DFT results

TlRbLi2TeSe (Pm), SL with (m, n) = (2, 2) by r²SCAN-L (remark: doubtful) -> hole mass (harmonic mean over directions) 0.643 m_e
Rb2K2ZnCdPbSn (Cm), SL with (m, n) = (1, 1) by r²SCAN -> hole mass (harmonic mean over directions) 0.824 m_e
ordered Cd0.5Hg0.5S (R3m) by mBJ -> hole mass (harmonic mean over directions) 0.378 m_e
CuInBr4 (I-4) by GGA-PBEsol -> hole mass (harmonic mean over directions) 1.562 m_e
KAlO2 (P63/mmc) by GGA-PBEsol -> hole mass (harmonic mean over directions) 2.011 m_e
CuCNSe (R3m) by HSE -> hole mass (harmonic mean over directions) 0.534 m_e
zinc-blende ZnS (F-43m) by HSE -> hole mass (harmonic mean over directions) 0.396 m_e [experiment: hole mass 0.59 m_e (zincblende, 300 K)]
t-ZrO2 by PBEsol+SOC (remark: doubtful) -> hole mass (harmonic mean over directions) 1.542 m_e